Compound; Space group; Method; Conduction-band effective mass [m0]
Na4(O2)F5; C2/m; r2SCAN meta-GGA; 7.60
BaInBrCl2; P21/m; r2SCAN+rVV10; 1.10
K2Ag2TiTe4; C222; r2SCAN+rVV10; 0.96
LiBi2RuO6; P21/c; r2SCAN meta-GGA; 3.70